Computed values

Task: estimate the PBEsol result for Si: silicon with 1 C, 1 O and 2 Si added, structure 8dbcda.
Answer: energy change from the start -0.41 eV

Task: estimate the PBEsol result for HfO2: monoclinic HfO2 with 1 Si and 2 H added, and 1 Hf and 1 O removed, in charge state −2, structure 7ef6f2.
Answer: energy change from the start -2.33 eV